Calculated properties

ωB97X-D3(BJ) predicts that gaseous NbFCl3 (name: trichlorofluoroniobium) has a Hirshfeld charge on the Nb atom of 0.77 e, a Hirshfeld charge on the F atom of -0.23 e, a least positive Hirshfeld charge on one Cl atom of -0.18 e, a most positive Hirshfeld charge on one Cl atom of -0.17 e, a Hirshfeld spin population on the Nb atom of 0.79 and a Hirshfeld spin population on the F atom of 0.03.

scalar-relativistic PBE0 gives the germanium–antimony neutral-atom pair in isolation (lowest electronic state found, relative to the separate atoms) (remark: not checked against measurements) an interaction energy (2.2 Å apart) of -2.186 eV.

r2SCAN gives the Σ77 (645)[11-2] symmetric tilt grain boundary in CsCl-type NiAl (remark: a lower structure may exist; may depend on the cell's size) a radius of the largest interstitial hole, to the nearest nucleus of 2.07 Å.

RPBE//rev-vdW-DF2 gives AlCpI adsorbed on Al-terminated γ-TiAl(110) (remark: the same calculation in rev-vdW-DF2 missed its lab check) a formation energy (against Al(s), CH4(g), HI(g) and H2(g)) of 4.76 eV.